Computed values

Task: estimate the PBE+D3(BJ) result for cubic LaAlO3 [Pm-3m] (+1% biaxial strain in the (001) plane, other dimensions held).
Answer: E$_{strain}$ 2.970 meV atom⁻¹ and half-trace of the in-plane stress tensor (compression negative) 4.519 GPa

Q: What does MACE-MPA-0 (machine-learned potential) give for a sheet of MoSSe (+1.6% uniaxial strain in its plane, at right angles to a shortest lattice vector, other dimensions held)?
A: The E$_{strain}$ is 3.145 meV atom⁻¹ and the uniaxial membrane stress (negative in compression) is 1.995 N/m.

Task: estimate the MEAM (force field) result for 27R-carborundum (+3% uniaxial strain along [0001]).
Answer: E$_{strain}$ 14.43 meV atom⁻¹ and axial stress under uniaxial loading (tensile positive) 14.20 GPa

Task: estimate the PET-OMat-S (machine-learned potential) result for titanium monosilicide [Cmmm, #65] (+2% biaxial strain in the (100) plane).
Answer: E$_{strain}$ 5.980 meV atom⁻¹ and half-trace of the in-plane stress tensor (compression negative) 3.316 GPa

Task: estimate the PBEsol result for GaAlNP [P3m1, #156] (+2.4% uniaxial strain along [11-20]).
Answer: E$_{strain}$ 3.274 meV atom⁻¹ and axial stress under uniaxial loading (tensile positive) 2.831 GPa

Task: estimate the PBEsol result for In$_{4}$Al$_{2}$As$_{5}$Sb [Cm, #8] (+1% biaxial strain in the (100) plane).
Answer: E$_{strain}$ 1.673 meV atom⁻¹ and half-trace of the in-plane stress tensor (compression negative) 1.128 GPa

Q: What does PET-OMat-S (machine-learned potential) give for Si$_{3}$Ge$_{5}$ [Pmm2, #25] (-0.75% biaxial strain in the (100) plane)?
A: The E$_{strain}$ is 1.394 meV atom⁻¹ and the half-trace of the in-plane stress tensor (compression negative) is -1.286 GPa.

Task: estimate the PET-MAD-S 1.6 (machine-learned potential) result for ScInAl4N6 [Cm] (+0.75% biaxial strain in the (010) plane).
Answer: E$_{strain}$ 1.299 meV atom⁻¹ and half-trace of the in-plane stress tensor (compression negative) 2.396 GPa